DFT results

We ran PBEsol ΔSCF on r2SCAN+rVV10 geometries on a surface Ge atom (bonded to H and 3 Ge; 0.5 Å below the adsorbate-free surface's top heavy atom) beside reacted H2Se (split into HSe (on Ge) and H (on Ge)) on Ge(100)-p(2×2) (clean, buckled dimers) (θ = 0.78 nm⁻²) (remark: its lab check passed, but had no case like this; a 3p hole stands in for the 3d one; other products may be lower) and found that its Ge 3d5/2 core ionization energy (relative to the vacuum level of the surface with no adsorbate, calibrated using one experimental peak) is 34.01 eV and its binding energy offset of the germanium 3d5/2 photoemission peak from the substrate's own peak is 0.18 eV.